First-principles data

1. Au3 Cu2 in R-3m: PBEsol density of states within about 0.4 eV of the Fermi energy 0.310 states/eV per atom
2. Zr10Ga6C in P-31m, Ti substituting for Zr (site 3 of 3), 5% Ti: LDA density of states within about 0.4 eV of the Fermi energy 0.850 states/eV per atom
3. Mo3 S2 Te6 W1 in Pm, Bi_{Mo} (site 3 of 3), 1 in every 6 substituted: r2SCAN+SOC density of states within about 0.4 eV of the Fermi energy 0.325 states/eV per atom
4. PdAu2Sn4 in P-1: MS0 density of states within about 0.4 eV of the Fermi energy 0.342 states/eV per atom
5. Cu2 Ga2 Ni1 Pd1 Zr2 in P-4m2, Ni_{Ga}×, supercell size: 32 atoms: GAM density of states within about 0.4 eV of the Fermi energy 0.481 states/eV per atom
6. Al2 N1 Ti6 in P-3m1, Zn_{Al}, 1 in every 6 substituted: r2SCAN+SOC density of states within about 0.4 eV of the Fermi energy 0.917 states/eV per atom
7. Fe2O3 in R-3c, W substituting for Fe, 1 in 16: WC density of states within about 0.4 eV of the Fermi energy 0.699 states/eV per atom, spin polarization around the Fermi energy -41.87 %, total spin moment ms of the cell 34.4 Bohr magnetons, maximum atom-resolved spin moment 3.472 Bohr magnetons
8. Sb3 Ti5 in P63/mcm, W_{Ti} (8-fold site), 1 in every 20 substituted: PBEsol density of states within about 0.4 eV of the Fermi energy 1.005 states/eV per atom, spin polarization around the Fermi energy 3.88 %, total spin moment ms of the cell 2.902 Bohr magnetons, maximum atom-resolved spin moment 0.212 Bohr magnetons
9. Ba1 N1 Pd1 in P42/mmc, C_{N}, 1 in every 8 substituted: r2SCAN-L density of states within about 0.4 eV of the Fermi energy 0.430 states/eV per atom
10. V4CrMn3 in P4/mmm, Mo substituting for Cr, 1 in 4: r2SCAN+rVV10 (remark: doubtful: the average over energy may be far from the value at the Fermi level itself, and can even change the other way) density of states within about 0.4 eV of the Fermi energy 0.522 states/eV per atom
11. Hf2 Mg3 N6 Ta1 in C2/m, V_{Mg}× (site 1 of 2), supercell size: 36 atoms: r2SCAN density of states within about 0.4 eV of the Fermi energy 0.101 states/eV per atom
12. Al2 Mo1 W1 in P4mm, V_{Mo}×, supercell size: 32 atoms: MS0 density of states within about 0.4 eV of the Fermi energy 0.479 states/eV per atom
13. Co2 P2 Ti1 in P-3m1, Fe_{Co}, dopant: Fe, 25%: WC density of states within about 0.4 eV of the Fermi energy 0.799 states/eV per atom
14. Cu2SnTe3 in Cm, S substituting for Te (next to 3 Cu and 1 Sn), 1 in 15: HSE06 density of states within about 0.4 eV of the Fermi energy 0.041 states/eV per atom
15. Al1 C1 Co2 Ru1 in P4/mmm, Ge_{C}, dopant: Ge, 25%: HSE12s density of states within about 0.4 eV of the Fermi energy 0.268 states/eV per atom, spin polarization around the Fermi energy 8.18 %, total spin moment ms of the cell 11.29 Bohr magnetons, maximum atom-resolved spin moment 1.876 Bohr magnetons
16. Cu1 Y3 Zn2 in P4/mmm: PBEsol density of states within about 0.4 eV of the Fermi energy 0.875 states/eV per atom, G_VRH 34.66 GPa, VRH-averaged elastic modulus E 89.22 GPa, elastic stiffness c11 106.5 GPa, elastic stiffness c12 53.02 GPa, elastic stiffness c13 52.00 GPa
17. Al6 Ge1 Rh6 Si2 in R-3: MS0 density of states within about 0.4 eV of the Fermi energy 0.390 states/eV per atom
18. Si3 Sn1 in P3m1, Al_{Sn} (site 2 of 2), 1 in every 8 substituted: PBEsol density of states within about 0.4 eV of the Fermi energy 0.113 states/eV per atom
19. Si5C7 in Pmm2: HSE06 density of states within about 0.4 eV of the Fermi energy 0.097 states/eV per atom
20. Hf3 Ir2 Mn1 in P4/mmm, B_{i}×, supercell size: 24 atoms: HSE06 density of states within about 0.4 eV of the Fermi energy 0.354 states/eV per atom
21. Ir1 Sc1 Y1 in P31m: r2SCAN+SOC density of states within about 0.4 eV of the Fermi energy 0.916 states/eV per atom
22. Au1 Ru1 Zn2 in P4/mmm, Ru_{Au}×, supercell size: 32 atoms: r2SCAN density of states within about 0.4 eV of the Fermi energy 0.594 states/eV per atom
23. Cr1 Pt3 Si4 Y2 in P-4m2, H_{i}×, supercell size: 30 atoms: r2SCAN+rVV10 density of states within about 0.4 eV of the Fermi energy 0.315 states/eV per atom, spin polarization around the Fermi energy -0.48 %, total spin moment ms of the cell 8.108 Bohr magnetons, maximum atom-resolved spin moment 2.827 Bohr magnetons
24. Ir1 Ni2 in I4/mmm, Pt_{Ir}, dopant: Pt, 5.88%: OFR2 density of states within about 0.4 eV of the Fermi energy 1.658 states/eV per atom